{"formula": "α-In2Se3-type In2S3 monolayer", "case": "at +1% biaxial strain, uniform polarization reversal at fixed lattice, starting with the fourfold metal below and sixfold above, s is the path length over all atoms", "xc": "r2SCAN+rVV10", "remark": "not checked against measurements", "energy relative to the start at s = 0.3 Å [meV per 5-atom cell]": 4.6, "energy relative to the start at s = 0.6 Å [meV per 5-atom cell]": 15.0, "energy relative to the start at s = 0.91 Å [meV per 5-atom cell]": 26.3, "energy relative to the start at s = 1.24 Å [meV per 5-atom cell]": 32.8, "energy relative to the start at s = 1.52 Å [meV per 5-atom cell]": 30.7, "energy relative to the start at s = 1.83 Å [meV per 5-atom cell]": 19.2}